Crystal  System  Method  Remark  Adiabatic electron affinity Eea [eV]
gaseous GaCl(dmp)  name: chloro(3-dimethylaminopropyl)gallium  ωB97M-V//ωB97X-D3(BJ)  not checked against measurements  1.36